First-principles data

[GFN1-xTB (tight binding)] hexagonal WMoS2Se2 (P-6m2) (remark: doubtful: it relaxed to a cell whose proportions differ from the given one's by over 8%): hole mass (harmonic mean over directions) = 1.087 m_e